When InSc₅N₆ in Cm, monoclinic is calculated with PET-OMAD-S (machine-learned potential), the Voigt–Reuss–Hill shear modulus is 71.55 GPa, the VRH-averaged elastic modulus E is 186.6 GPa, the νH is 0.304, the longitudinal acoustic velocity (polycrystalline average) is 7.617 km/s, the shear sound speed (polycrystalline) is 4.039 km/s and the Debye temperature ΘD from the average sound velocity is 566.3 K.